Calculated properties

## CoY6Br10 (P-1, No. 2), (010) surface, 8.0 Å film
DFT (PBEsol) results
magnetization M: 0.1 μ_B/atom